clean palladium (111) surface, ordered monolayer of the carboxylic acid C19H38O2 (R-COOH → RCOO* + ½ H2, R = octadecyl) | rev-vdW-DF2 (remark: not checked against measurements; r2SCAN+rVV10's magnetism here may be an artefact; a small difference, which magnifies errors) | reaction energy ΔE_r per molecule inserted into the monolayer (from 3.81 to 4.36 molecules/nm², negative if downhill) -1.8 eV | reaction energy ΔE_r per molecule inserted into the monolayer (from 4.36 to 5.09 molecules/nm², negative if downhill) -0.7 eV
bare β-Ga2O3(010), ordered monolayer of the alcohol C12H26O (R-OH → RO* + H*, R = dodecyl, H* on a surface anion) | BEEF-vdW on rev-vdW-DF2 geometries (remark: not checked against measurements; the uncoated surface has a lower, rebuilt form; a small difference, which magnifies errors; at one density or more, includes a rearrangement of the surface) | reaction energy ΔE_r per molecule inserted into the monolayer (from 1.46 to 2.91 molecules/nm², negative if downhill) -1.7 eV
bare Ta(110), ordered monolayer of the alcohol C10H5F17O (R-OH → RO* + ½ H2, R = 1H,1H,2H,2H-perfluorodecyl) | optB88-vdW on rev-vdW-DF2 geometries (remark: not checked against measurements; a small difference, which magnifies errors) | reaction energy ΔE_r per molecule inserted into the monolayer (from 2.61 to 3.26 molecules/nm², negative if downhill) -3.8 eV | reaction energy ΔE_r per molecule inserted into the monolayer (from 3.26 to 3.72 molecules/nm², negative if downhill) -2.6 eV
bare rutile GeO2(110), ordered monolayer of the carboxylic acid C5H10O2 (R-COOH → RCOO* + H*, R = butyl, H* on a surface anion) | rev-vdW-DF2 (remark: not checked against measurements; sensitive to the slab's thickness; a small difference, which magnifies errors) | reaction energy ΔE_r per molecule inserted into the monolayer (from 2.80 to 3.74 molecules/nm², negative if downhill) -1.6 eV
bare GaN(10-10), ordered monolayer of the phosphonic acid C11H23O3P (R-PO(OH)2 → RPO3H* + H*, R = undec-10-enyl, H* on a surface anion) | r²SCAN+rVV10 on rev-vdW-DF2 geometries (remark: not checked against measurements; a small difference, which magnifies errors; at one density or more, protons moved, so the layer isn't quite the equation's product) | reaction energy ΔE_r per molecule inserted into the monolayer (from 2.43 to 3.04 molecules/nm², negative if downhill) -6.3 eV | reaction energy ΔE_r per molecule inserted into the monolayer (from 3.04 to 4.06 molecules/nm², negative if downhill) -2.9 eV
clean iridium (111) surface, ordered monolayer of C6H6O (R-OH → RO* + ½ H2, R = phenyl) | r²SCAN+rVV10 on rev-vdW-DF2 geometries (remark: not checked against measurements; a thicker slab probably binds a little more strongly; a small difference, which magnifies errors) | reaction energy ΔE_r per molecule inserted into the monolayer (from 4.49 to 5.24 molecules/nm², negative if downhill) 0.2 eV
clean monoclinic ZrO2(-111), ordered monolayer of the phosphonic acid C7H9O3P (R-PO(OH)2 → RPO3H* + H*, R = benzyl, H* on a surface anion) | optB88-vdW on rev-vdW-DF2 geometries (remark: not checked against measurements; a small difference, which magnifies errors; at one density or more, a proton has passed between the heads, so the equation gives their average form; at one density or more, protons moved, so the layer isn't quite the equation's product) | reaction energy ΔE_r per molecule inserted into the monolayer (from 2.25 to 4.51 molecules/nm², negative if downhill) -2.1 eV
clean platinum (111) surface, ordered monolayer of the phosphonic acid C2H7O3P (R-PO(OH)2 → RPO3H* + ½ H2, R = ethyl) | r²SCAN+rVV10 on rev-vdW-DF2 geometries (remark: not checked against measurements; a small difference, which magnifies errors; at one density or more, includes a rearrangement of the surface) | reaction energy ΔE_r per molecule inserted into the monolayer (from 4.28 to 5.00 molecules/nm², negative if downhill) -1.2 eV